Fr2CeAgBr6 in Fm-3m
functional: r2SCAN+U
nearest-neighbour Ag–Br distance: 2.85 Å
nearest-neighbour Ce–Br distance: 2.90 Å
nearest-neighbour Fr–Br distance: 4.07 Å

Mg8Pt2Bi3 in #65
functional: r2SCAN
remark: elastically unstable
mass density: 6.60 g cm⁻³

NiPd2 in #139
functional: r2SCAN
g(E_F): 0.84 per eV per atom

In2Rh2O7 in #227
functional: r2SCAN
ratio of bulk modulus to shear modulus: 2.77
speed of sound (longitudinal): 6.57 km/s
shear sound velocity: 3.25 km/s
mean acoustic wave velocity: 3.64 km/s
θ_Debye: 485 K
κ_ph,min: 1.5 W/mK

Ca2PtSb in #11
functional: r2SCAN+rVV10
bare conduction-electron plasma energy E_p: 2.74 eV
unscreened plasma energy (minimum over polarisation directions): 1.38 eV
energy of the lowest-lying plasmon: 12.13 eV
total solar absorptance of an opaque surface: 56 %
T_vis of a 10 nm film: 30 %
spectral width of the hyperbolic regime: 0.37 eV

ScVB3 in Cmcm
functional: r2SCAN
⟨ε_2^inter⟩ (800–2500 nm): 21

Ti6MnTe2 in P-62m
functional: r2SCAN
Curie temperature: 473 K

YAu8Zn4 in #139
functional: r2SCAN
worst-axis ρ_0λ: 13.3 ×10⁻¹⁶ Ω m²

YZrW4 in #216
functional: r2SCAN
V_zz at the Y nucleus: 0.00 ×10²¹ V/m²
V_zz at the Zr nucleus: 0.00 ×10²¹ V/m²
V_zz at the W nucleus: -15.3 ×10²¹ V/m²
electric field gradient asymmetry η at the tungsten nucleus: 0.00

Tl2AgPdCl6 in #87
functional: HSE06
computed bandgap E_g for a single spin orientation: 1.62 eV

EuNi5P3 in #63
functional: r2SCAN
5d orbital population per Eu atom (occupied states): 2.0
4f orbital population per Eu atom (occupied states): 6.8
occupied Eu 4f band centre relative to E_F: -0.42 eV
3d orbital population per Ni atom (occupied states): 8.8
occupied Ni 3d band centre relative to E_F: -2.49 eV
3p orbital population per P atom (occupied states): 3.8

Zn2TiO4 in #74
functional: r2SCAN
average QTAIM charge of Zn: 1.36 e
average QTAIM charge of Ti: 2.34 e
average QTAIM charge of O: -1.26 e

MgCo4O8 in #5
functional: r2SCAN+U
ΔE_hull: 94 meV atom⁻¹
mass density: 5.00 g cm⁻³

Rb3LaF6 in C2/m
functional: r2SCAN
splitting of the top two valence bands: 0.05 eV

MgMnCo in #99
functional: r2SCAN
computed E_g: 0.00 eV

Ta2Rh9Cu in #123
functional: r2SCAN
Ta 5d contribution to N(E_F) in states per eV per Ta atom: 0.44
Rh 4d contribution to N(E_F) in states per eV per Rh atom: 0.85
Cu 3d contribution to N(E_F) in states per eV per Cu atom: 0.43

Sc5CAs2 in #55
functional: r2SCAN
4p orbital population per As atom (occupied states): 4.1
occupied As 4p band centre relative to E_F: -3.70 eV

Ba5GaRh2O11 in #62
functional: HSE06
computed smallest valence-to-conduction band separation at the same k-point: 1.20 eV

Na2Cr2USe6 in #12
functional: r2SCAN
μ_0M_s: 0.35 T

CuAuZn4 in #12
functional: r2SCAN
real part of the dielectric constant at a wavelength of 633 nm: -22
ε″(633 nm): 20

Ba5Sr2Zn in #55
functional: r2SCAN
mean atomic volume: 55.3 Å³ per atom

C14H11Br2N in P21
functional: r2SCAN+rVV10
splitting of the top two valence bands: 0.00 eV

BaSnF4 in R-3m, 119Sn Mössbauer spectrum
functional: r2SCAN
Sn IS vs. CaSnO3 or SnO2: 4.66 mm/s
electric quadrupole splitting at the tin nucleus: 0.05 mm/s
V_zz at the Sn nucleus: -0.56 ×10²¹ V/m²
electric field gradient asymmetry η at the tin nucleus: 0.00

MnCrS4 in #10
functional: r2SCAN+rVV10
magnetic moment at the Mn site: 3.04 μ_B
magnetic moment at the Cr site: 2.49 μ_B